Simulation summary

| compound | system | method | remark | result |
|---|---|---|---|---|
| reaction 10/3 Al(CH3CH(CH2)CH3)3(g) + RuCl4(g) → RuAl2(s) + 4/3 AlCl3(g) + 10 CH3C(CH2)CH3(g) + 5 H2(g) | - | r²SCAN+rVV10//rev-vdW-DF2 | this method missed its lab check, putting depositions too far uphill | reaction energy from total electronic energies -0.51 eV; thermodynamic driving force as ΔG of reaction at 200 °C, each gas at 1 bar -10.21 eV; thermodynamic driving force as ΔG of reaction at 300 °C, each gas at 1 bar -11.93 eV; thermodynamic driving force as ΔG of reaction at 400 °C, each gas at 1 bar -13.65 eV |
| exchange reaction TaH2F3(g) + AlH3(g) → TaH3F2(g) + AlH2F(g) | - | PBE0-D3(BJ)//ωB97X-D3(BJ) | not checked against measurements | enthalpy change from reactants to products at 298 K -19.2 kJ mol⁻¹ |
| reactant complex of the gas-phase protolysis Pt(MeCp)(CH3)2F + HF → Pt(MeCp)(CH3)F2 + CH4 | total electron spin 0 | PW6B95-D3(BJ)//ωB97X-D3(BJ) | not checked against measurements | enthalpy relative to the separated reactants at 298 K -65.2 kJ mol⁻¹ |
| the reaction Hf(HN(CH3)2)(N(CH3)2)(NH2)(Cp)* → Hf(N(CH3)2)(NH2)(Cp)* + HN(CH3)2* on Hf/N-terminated HfN(100) | - | RPBE//rev-vdW-DF2 | this method puts whole depositions too far uphill | ΔE_rxn (species adsorbed separately) -1.18 eV |